DFT results

PdPt3Pb4 [P-62m], (0001) surface
functional: r2SCAN
surface energy: 0.38 J/m²